Calculated properties

Compound; Symmetry; Functional; Electron effective mass mn* (density of states) [m0]; Electron effective density of states (Nc) at room temperature [cm⁻³]; Energy difference between the first and second conduction bands [eV]; Valence-band hole effective mass [m0]; Hole DOS effective mass [m0]; NV (300 K) [cm⁻³]
C5H4NBr3; #12; r2SCAN+rVV10; 13; 1.2e+21; 0.00; 1.7; 2.0; 7.2e+19